Calculated properties

| Crystal | Space group | System | Functional | Remark | Result |
|---|---|---|---|---|---|
| amorphous In-Zn oxide (In:Zn = 1:1) | - | O atom (bonded to 2 In and 1 Zn; to 3 In and 1 Zn without the defect; 3.03 Å from the defect) at an O vacancy with one H 2.2 Å away (charge -1; as H on metal; the missing O was bonded to 2 In and 1 Zn; the metals nearest to the vacant site are In at 1.6 Å, In at 1.8 Å, Zn at 2.3 Å, In at 3.2 Å and In at 3.3 Å) | LAK on r2SCAN geometries | such values missed their lab check; a learned potential made the glass; the structure isn't a minimum in HSE06; it may ionize in a larger cell; metals trap two of the electrons, and in HSE06 such forms are almost never as stable as charge +1 | quadrupole coupling C_Q of ¹⁷O 3.02 MHz |
| orthorhombic Hf₀.₅Zr₀.₅O₂(100) film on an amorphous SiO₂ substrate | - | Zr atom (bonded to 6 O at 2.07 to 2.28 Å; 2.2 Å from the defect's centre; 4.0 Å into the orthorhombic Hf0.5Zr0.5O2 from the interface) at an O vacancy (charge +1; spin moment 1 μB; 4.5 Å into the orthorhombic Hf0.5Zr0.5O2 from the interface) in a stack | PBEsol ΔSCF on HSE06 geometries | atoms' shifts narrowly missed their lab check; one small model of the interface; the alloy is an ordered stand-in; includes a move of the unpaired electrons, which photoemission may not show | final-state (screening) part of the Zr 3d shift (relative to the mean line inside the orthorhombic Hf0.5Zr0.5O2 without the defect) -0.55 eV |
| zinc-blende gallium phosphide | - | substitutional Ag impurity at the Ga site (Ag(Ga)), most stable geometry for each charge state | DD-r2SCAN | the spin is unsure; not checked against measurements | relaxation volume (charge 0) 4.4 Å³; slope of the formation energy with tensile biaxial strain in the (001) plane (charge 0, minimum over orientations) -64 meV/%; slope of the formation energy with tensile biaxial strain in the (001) plane (charge 0, maximum over orientations) -11 meV/%; slope of the formation energy with tensile strain under uniaxial stress along [110] (charge 0, minimum over orientations) -70 meV/%; slope of the formation energy with tensile strain under uniaxial stress along [110] (charge 0, maximum over orientations) 7 meV/% |
| reaction SiH2I2* → SiH2I* + I* on Si-terminated MnP-type RhSi(011) (axes b < a < c) precovered with 8.2 I per nm² | - | A = 1.58 nm² | optB88-vdW//rev-vdW-DF2 | not checked against measurements; the layer rearranges into a higher form than its reference, and a lower one may exist; an adsorbed state may be short-lived | reaction energy (each species adsorbed separately) 1.88 eV |
| interstitial H in amorphous In-Hf oxide (In:Hf = 5:1) | - | 155-atom sample no. 5 | DD-PBE0 + transition-state theory with r2SCAN prefactors | a learned potential made the glass; the activation energy is too high, to judge by measurements on In-Ga-Zn oxides | log10 of the defect's diffusivity in cm²/s (charge +1, at 100 °C) -15.1; log10 of the defect's diffusivity in cm²/s (charge +1, at 200 °C) -12.2; log10 of the defect's diffusivity in cm²/s (charge +1, at 300 °C) -10.4; log10 of the defect's diffusivity in cm²/s (charge +1, at 400 °C) -9.1 |
| fcc platinum | - | lattice vacancy complexed with substitutional Ge (V(Pt)–Ge(Pt)), at the energy minimum of the migration path | DFT (PBEsol) | this method missed its lab check | relaxation volume -7.1 Å³ |
| (0001)-oriented AlN with three-quarters of a monolayer of fluorine atoms, referenced to the topmost aluminum layer | - | surface F atom (bonded to Al; level with the adsorbate-free surface's top heavy atom; one of 3 alike) beside intact adsorbed ZrCl4, coverage = 1.00/nm2 | HSE06 ΔSCF on r2SCAN+rVV10 geometries | its lab check passed, but had no case like this; the slab has an unscreened polarization field; the slab's own field lowers the top's lines by roughly 0.55 eV against the substrate's; a bond of the surface opens | core-level F 1s binding energy (from the vacuum level of the adsorbate-free surface, calibrated to one measured line) 690.11 eV |
| reaction HBr* → Br* + H* on Si/Ti-terminated C54-TiSi2(131) (axes a < b < c) | - | - | optB88-vdW//rev-vdW-DF2 | the same calculation in rev-vdW-DF2 missed its lab check; probably too high; no saddle, as the path falls straight to the products; the top lies below the separated reactants or products | energy of the proposed path's top above the adsorbed reactant -0.08 eV; energy of the proposed path's top relative to the gas-phase reactant -0.79 eV |
| single Zn adatom at a close-packed step of fcc Co(100) | - | - | RPBE | the same calculation in r2SCAN+rVV10 missed its lab check on barriers | hopping barrier on the upper terrace 0.271 eV; hopping barrier along the step's foot 0.231 eV; barrier for descending the step by a hop, from its upper edge 0.338 eV; Ehrlich-Schwoebel barrier by a hop (descent saddle less terrace saddle) 0.115 eV; barrier for descending the step by exchange, from its upper edge 0.886 eV; Ehrlich-Schwoebel barrier by exchange (descent saddle less terrace saddle) 0.663 eV |
| amorphous multicomponent oxide with In, Ga and Zn cations in a mole ratio of 2:3:1 | - | Ga atom (bonded to 4 O; to 5 O without the defect; 2.80 Å from the defect) at an O vacancy (charge 0; the missing O was bonded to 1 In and 2 Ga; nearest metals Ga at 1.6 Å, In at 1.7 Å, Ga at 2.8 Å, Ga at 3.2 Å and Ga at 3.6 Å) | DFT (r2SCAN) | not checked against measurements; a learned potential made the glass; includes a lasting rearrangement of the glass; with the core hole its sign may differ | initial-state Ga 1s binding-energy shift (relative to its element's mean in the defect-free film) 0.32 eV; initial-state Ga 1s binding-energy shift (relative to the same atom without the defect) 0.06 eV |
| amorphous Ga₂O₃ | - | O atom (neighbours Ga at 1.91 Å (which has 5 O), Ga at 1.96 Å (4 O), Ga at 1.97 Å (5 O), Ga at 2.14 Å (4 O)), defect-free quenched configuration #5, spectral broadening 1 eV, measured ZnO peak used as the energy calibration standard | r2SCAN with half a core hole | not checked against measurements; a learned potential made the glass | peak cross-section of the O K-edge absorption (1st of 3 peaks) 1.59 Mb; peak cross-section of the O K-edge absorption (2nd of 3 peaks) 1.35 Mb; peak cross-section of the O K-edge absorption (3rd of 3 peaks) 0.41 Mb |
| amorphous multicomponent oxide with In, Ga and Zn cations in a mole ratio of 3:1:1 | - | In atom (bonded to 5 O; 2.97 Å from the defect) at interstitial H (charge -1; as H on metal; nearest metals Zn at 1.6 Å, In at 1.9 Å, In at 3.0 Å, In at 3.4 Å and In at 3.5 Å) | LAK on r2SCAN geometries | such values missed their lab check, which had only other elements; a learned potential made the glass; usually not the lowest form at this charge | quadrupole coupling C_Q of ¹¹⁵In -196 MHz |
| amorphous Ta2O5 with 4.7 OH per nm² | - | Al atom (in AlCl2; bonded to 2 Cl, and to 3 O of the surface) of the adsorbed product of the step O-H* + AlCl3 → O-AlCl2* + HCl, coverage 0.79 per nm² | PBEsol ΔSCF on r2SCAN+rVV10 geometries | not checked against measurements; one small patch, and a learned potential made the glass; the surface is metastable, as it has a lower form; the product may have lower forms | core-level Al 2p3/2 binding-energy shift (relative to Al bonded to 3 Cl in gaseous AlCl3) -3.48 eV |
| (Zn, Hf) co-doped layered hexagonal AlN with 8.33% Zn and 8.33% Hf on the cation sites, layers held flat | - | epitaxial constraint: wurtzite-phase (0001), biaxial strain -3%, single quasirandom configuration, Al₄₀Zn₄Hf₄N₄₈ | DFT (r2SCAN) | not checked against measurements | lattice constant a 3.071 Å; lattice constant c 4.824 Å |
| reaction MoH2Cp2(g) + 16 N2H4(g) → Mo(s) + 10 HCN(g) + 22 NH3(g) | - | - | r2SCAN+rVV10//rev-vdW-DF2 | this method missed its lab check, putting depositions too far uphill | electronic reaction energy -10.11 eV; reaction free energy with each gas at 1 bar (200 °C) -22.80 eV; reaction free energy with each gas at 1 bar (300 °C) -25.14 eV; reaction free energy with each gas at 1 bar (400 °C) -27.49 eV |
| tungsten carbide | No. 187 | vacancy-assisted Sb migration, W sublattice, paired with V_W, rich limits at the elemental references or the onset of spontaneous vacancy formation, other compounds not considered | DFT (r2SCAN) | this method missed its lab check; diffusion in real samples may be far faster | activation energy of diffusion with equilibrium vacancies (W-rich) 9.93 eV; activation energy of diffusion with equilibrium vacancies (C-rich) 9.47 eV |